Task: estimate the r²SCAN-D4//ωB97X-D3(BJ) result for the gas-phase dissociation GaMe2(iPr-amd) → GaMe(iPr-amd) + CH3 (iPr-amd: N,N'-diisopropylacetamidinato) (remark: not checked against measurements).
Answer: D_0 3.06 eV